With PBEsol+DMFT, we obtain for Hf₆MnAs₂ (space group P31m, No. 157) a largest lasting moment of a d shell in the paramagnet of 0.555 μB and a largest instantaneous moment of a d shell of 1.985 μB.
With PBEsol+DMFT, we obtain for VSnS₂Se₂ (space group P2/m, No. 10) a largest lasting moment of a d shell in the paramagnet of 0.801 μB, a largest instantaneous moment of a d shell of 1.919 μB and a mass enhancement of the quasiparticles of 1.614.